Na3HoCl6(001) slab in P2_1/c, No. 14, film thickness 10.1 Å by DFT-HSE06 => valence band maximum below the vacuum level 8.11 eV